Simulation summary

Q: What does DFT-r2SCAN give for Pb4Hg (space group R-3m)?
A: The mean atomic volume is 30.2 Å³/atom.